Simulation summary

Within mBJ, cubic Ni2SiO4 (space group Fd-3m) is found to have a conduction-band effective mass of 1.58 m0.
Cu2CdSiSe2Te2 (space group C2) (-3% uniaxial strain along [001]) was studied in DFT (PBEsol), where its conduction-band effective mass equals 0.06 m0.
monoclinic C5H8F4N2O (space group C2/c) was studied in r²SCAN+D3(BJ) (remark: doubtful), where its conduction-band effective mass equals 2.79 m0.
Within rVV10, C2H6Cd (space group P21/c) is found to have a conduction-band effective mass of 0.80 m0.
monoclinic Mg4HgPbSe4Te2 (space group Cm) (under biaxial strain of +1.5% in the (010) plane) was studied in DFT (r2SCAN), where its conduction-band effective mass equals 0.26 m0.
Within hybrid DFT (HSE06), monoclinic ordered Hf0.5Ti0.5O2 (space group Pm) (in the unit cell of HfZrO4) (remark: doubtful) is found to have a conduction-band effective mass of 1.98 m0.
Within optB88-vdW, wolframite-type InVO4 (space group P2/c) ((100) plane strained biaxially by +2%, remaining dimensions unchanged) is found to have a conduction-band effective mass of 1.82 m0.
C5FeSe5 (space group C2/c) was studied in MS-PBEl, where its conduction-band effective mass equals 2.83 m0.
monoclinic SnPtS4 (space group P2/m) was studied in hybrid DFT (HSE06), where its conduction-band effective mass equals 0.51 m0.
trigonal Mg2PbF6 (space group P-31m) was studied in DFT (r2SCAN) (remark: doubtful), where its conduction-band effective mass equals 0.70 m0.
Within DFT (LDA), C10H8N2S (space group P-1) (at 3 GPa) is found to have a conduction-band effective mass of 2.48 m0.
triclinic AgAlHBr3 (space group P1) was studied in MS2, where its conduction-band effective mass equals 1.24 m0.
cubic Cs2SiF6 (space group Fm-3m) was studied in DFT (LDA), where its conduction-band effective mass equals 0.47 m0.
triclinic C8H21NO4Te (space group P-1) was studied in rVV10 (remark: doubtful), where its conduction-band effective mass equals 2.35 m0.
tetragonal K2BaTa2O7 (space group I4/mmm) was studied in r²SCAN+rVV10, where its conduction-band effective mass equals 0.46 m0.
orthorhombic Na2PdS2 (space group Cmc21) was studied in vdW-DF-C09, where its conduction-band effective mass equals 0.68 m0.